First-principles data

InGaZnO<sub>4</sub> (amorphous, low density, 5.53 g/cm³), O atom (bonded to 2 Ga and 1 Zn; 3.47 Å from the defect) at interstitial H (charge +1; as a hydroxyl; nearest metals In at 2.7 Å, In at 2.8 Å, In at 3.0 Å, Ga at 3.2 Å and Ga at 3.3 Å) / HSE06 on r2SCAN geometries (remark: such values missed their lab check; a learned potential made the glass; includes a lasting rearrangement of the glass) / quadrupole coupling C_Q of ¹⁷O: 5.78 MHz
non-crystalline In-Zn oxide of metal composition In:Zn = 1:2, O atom (bonded to 2 In and 2 Zn at 1.89 to 2.15 Å), defect-free, melt-quenched sample 7 / HSE06 on r2SCAN geometries (remark: such values missed their lab check; a learned potential made the glass) / quadrupole coupling C_Q of ¹⁷O: -1.83 MHz
the reaction H2* → 2 H* on Al-terminated Al3Ta(110) precovered with 8.6 Cl per nm², 1.4 nm² cell / r2SCAN+rVV10//rev-vdW-DF2 (remark: the same calculation in rev-vdW-DF2 missed its lab check on clean surfaces' barriers; the layer has a lower arrangement that the search missed; the surface itself rearranges; may include a further rebuilding of the surface; the saddle is mainly another motion than the bond's breaking) / energy of the transition state relative to the gas-phase reactant: 0.70 eV
beta-trisilicon tetranitride (space group No. 176), silicon–hafnium defect pair (Si<sub>N</sub>–Hf<sub>Si</sub>), charge 0, spin 1/2, on the N site with 3 Si at a mean 1.74 Å, about C1 symmetry, nucleus: Si with 4 N at 1.71 to 1.73 Å, 5.14 Å from the atom with the most spin / r2SCAN on HSE06 geometries / net spin on the atom (in its Voronoi cell): 0.005 electrons
clean Ge(001)-(2×1) surface, reaction AsH3(g) → AsH2* + H* (dissociative adsorption; AsH2 goes to the B atom and H to the Ge atom) at the two atoms of one dimer (bare Ge and bare B), 2.56 nm² simulation cell / transition-state theory on RPBE//r2SCAN+rVV10 (remark: r2SCAN+rVV10 missed its lab check on barriers) / log10 of the rate of crossing the barrier in s⁻¹ (from the gas at 1 Torr, per free site, 300 °C): -0.7 / log10 of the rate of crossing the barrier in s⁻¹ (from the gas at 1 Torr, per free site, 400 °C): -0.2 / log10 of the rate of crossing the barrier in s⁻¹ (from the gas at 1 Torr, per free site, 500 °C): 0.1 / log10 of the rate constant of crossing the barrier in s⁻¹ (from the adsorbed state, 300 °C): 8.6 / log10 of the rate constant of crossing the barrier in s⁻¹ (from the adsorbed state, 400 °C): 9.2
HfSiO4 (space group I41/amd), La on Hf's site next to P on Si's site, charge -2, C1 symmetry / PBEsol at r2SCAN's lattice / mean distance from P to 3 O neighbours (for the defect's P): 1.578 Å
bare rhodium (111) substrate, band of the Al-Cl stretch of Cl bonded to Al and Rh (one mode per cell) at the reacting site after the step AlCl3 → AlCl2* + Cl*, slab model with a cell area of 1.0 nm² / r2SCAN+rVV10 (remark: such values missed their lab check in r2SCAN+rVV10; the product may have lower forms) / harmonic wavenumber: 379 cm-1
non-crystalline In-Ga oxide of metal composition In:Ga = 1:5, O atom (bonded to 3 Ga at 1.81 to 2.06 Å), defect-free, melt-quenched sample 3 / HSE06 on r2SCAN geometries (remark: such values missed their lab check; a learned potential made the glass) / quadrupole coupling C_Q of ¹⁷O: 5.41 MHz
Ru(10-10) with 1.1 Br/nm² on the terrace, etch step *Ru + *Br → RuBr(g) (the Ru is an adatom, and takes Br from the terrace), in-plane supercell area: 0.92 nm2 / RPBE//r2SCAN+rVV10 (remark: not checked against measurements; another form of the site takes a further ligand with no barrier; its electronic state is in doubt; r2SCAN+rVV10's magnetism here may be an artefact) / reaction energy (to the adsorbed products, before desorption): -0.03 eV
polar orthorhombic hafnium(IV) oxide (space group No. 29), zirconium–titanium defect pair (Zr<sub>Hf</sub>–Ti<sub>Hf</sub>), charge -2, spin 1, about C1 symmetry, nucleus: Hf with 7 O at 2.06 to 2.23 Å, 3.38 Å from the atom with the most spin / PBEsol on HSE06 geometries (remark: the electron may be partly the host's own) / net spin on the atom (in its Voronoi cell): 0.021 electrons
chlorine-passivated Si(111) surface with one Cl per outermost Si atom, surface Cl atom (bonded to Si; 3.3 Å above the adsorbate-free surface's top heavy atom) beside reacted ClF3 (split into Cl (on Si), 2 × F (on Si) and Cl2FSi (with Cl2Si from the slab, with no bond to the surface)), areal coverage of 0.87 per square nanometer / HSE06 ΔSCF on r2SCAN+rVV10 geometries (remark: other products may be lower) / core-level Cl 2p3/2 binding energy (from the vacuum level of the adsorbate-free surface, calibrated to one measured line): 206.24 eV
non-crystalline In-Ga oxide of metal composition In:Ga = 3:1, O atom (bonded to 2 In and 2 Ga; 3.24 Å from the defect) at an O vacancy holding one H (charge +1; as H on metal; the missing O was bonded to 3 In and 1 Ga; nearest metals In at 2.1 Å, Ga at 2.2 Å, In at 2.2 Å, In at 2.5 Å and In at 3.4 Å) / HSE06 on r2SCAN geometries (remark: such values missed their lab check; a learned potential made the glass) / quadrupole coupling C_Q of ¹⁷O: 1.05 MHz